First-principles data

At the DFT-PBEsol level, a (10-10)-oriented surface of CsKNa2Te2 (P-3m1, trigonal) (film 18.5 angstroms in thickness) shows a surface energy of 0.50 J/m2. According to r²SCAN+SOC, a (11-20)-oriented surface of BaPd2Ga (R-3m, rhombohedral) (film 4.4 angstroms in thickness) has a surface energy of 0.91 J/m2.